Calculated properties

Crystal	System	Method	Remark	Reactive adsorption energy from the gas (negative if exothermic) [eV]
SiCl4 adsorbed on Ge(100)-(2×1), with one OH and one H on each dimer, and every OH on the same side of the row	coverage 0.78 per nm², reacted: split into SiOHCl3 (with OH from the surface, unbound) and Cl (on Ge), 1 Si-Cl bond opened	r2SCAN+rVV10	not checked against measurements; other products may be lower	-1.51
BCl3 adsorbed on bare monoclinic HfO2(001)	coverage 0.95 per nm², reacted: split into BCl2 (on Hf and O) and Cl (on Hf), 1 B-Cl bond opened	ωB97M-V//r2SCAN+rVV10	not checked against measurements; the surface is metastable, as it has a lower form; other products may be lower	-4.79
CF3 on H-terminated Si0.5Ge0.5(100)-(2×1), with one H per dimer atom	coverage 0.82 per nm², reacted: CHF3 (with H from the surface, unbound)	HSE06-D3//r2SCAN+rVV10	not checked against measurements; one random arrangement of the alloy; other products may be lower	-1.71
H2O on clean AlN(10-10)	coverage 1.08 per nm², reacted: split into OH (on Al) and H (on N), 1 O-H bond opened	rev-vdW-DF2//r2SCAN+rVV10	not checked against measurements	-2.93
Si2Cl6 adsorbed on hydroxylated hexagonal La2O3(0001), with 10.0 OH per nm²	coverage 0.83 per nm², reacted: split into Si2Cl5 (on O) and Cl (on La), 1 Si-Cl bond opened	RPBE-D3//r2SCAN+rVV10	not checked against measurements; one of several forms of this termination; the surface is metastable, as it has a lower form; other products may be lower	-2.89
InMe3 adsorbed on fluorinated wurtzite ZnO(10-10), with 11.9 F per nm²	coverage 0.75 per nm², reacted: split into InC2H6 (on F and O) and CH3 (on Zn), 1 In-C bond opened	rev-vdW-DF2//r2SCAN+rVV10	not checked against measurements; the surface is metastable, as it has a lower form; other products may be lower	-1.59
3-hexyne adsorbed on Si(100)-(2×1), with one H on each dimer atom	coverage 0.85 per nm², reacted: 2 of its C on 1 Si, inserted into a surface bond, and in the surface 1 Si-Si bond opened	RPBE-D3//r2SCAN+rVV10	not checked against measurements; other products may be lower	-1.65
Hf(NMe2)4 adsorbed on GaN(0001), with OH on three in four of the top Ga atoms and H2O on the rest	coverage 0.95 per nm², reacted: split into HfC6H19N3 (with H from the surface, on O) and C2H7N (with H from the surface, unbound), 1 Hf-N bond opened	rev-vdW-DF2//r2SCAN+rVV10	not checked against measurements; the slab has an unscreened polarization field; the surface is metastable, as it has a lower form; other products may be lower	-2.88
NH2 adsorbed on amorphous SiO2 with 2.1 OSiMe3 and 2.1 OH per nm²	coverage 0.69 per nm², reacted: its N on 1 Si, CH3 came loose from the slab, and in the surface 1 Si-C bond opened	r2SCAN+rVV10	not checked against measurements; one small patch, and a learned potential made the glass; the surface is metastable, as it has a lower form; other products may be lower	-1.01
SF6/c-TaN(100), clean surface, distorted	coverage 0.65 per nm², reacted: split into SF2 (on Ta) and 4 × F (on Ta), 4 S-F bonds opened	vdW-DF2	the same calculation in r2SCAN+rVV10 missed its lab check; the clean slab has a lower form in this method; the thin slab distorts; the surface is metastable, as it has a lower form	-12.49
HfCp2Me2 adsorbed on bare Mo(110)	coverage 0.89 per nm², reacted: split into HfC11H13 (on Mo) and CH3 (on Mo), 1 Hf-C and 1 C-H bonds opened and 1 Hf-H bond formed	r2SCAN+rVV10	this method missed its lab check; other products may be lower	-3.74
HBr on clean RuAl(110)	coverage 1.00 per nm², reacted: split into Br (on Al and Ru) and H (on Ru), 1 Br-H bond opened	RPBE	the same calculation in r2SCAN+rVV10 missed its lab check; other products may be lower	-1.86
atomic O adsorbed on H-covered Co(0001) (1 ML H in fcc sites)	coverage 1.19 per nm², reacted: OH (with H from the surface, on Co)	vdW-DF2	not checked against measurements; other products may be lower	-4.69
AlMe3 adsorbed on bare anatase TiO2(001)	coverage 0.78 per nm², reacted: split into AlCH3 (on O) and 2 × CH3 (on Ti), 2 Al-C bonds opened	rev-vdW-DF2//r2SCAN+rVV10	not checked against measurements; the real surface's reconstruction is left out; counts from the monomer, though the vapour can be largely dimers; other products may be lower	-3.51
H2S adsorbed on fluorinated bixbyite In2O3(111) with 3.4 bridging F per nm²	coverage 0.56 per nm², reacted: split into SH (on In) and H (on O), 1 S-H bond opened	RPBE-D3//r2SCAN+rVV10	not checked against measurements; other products may be lower	-0.79
O2 adsorbed on bare C54-TiSi2(001)	coverage 0.64 per nm², reacted: split into 2 × O (on Si and Ti), 1 O-O bond opened	optB88-vdW	not checked against measurements; the thin slab distorts; the surface is metastable, as it has a lower form; other products may be lower	-8.57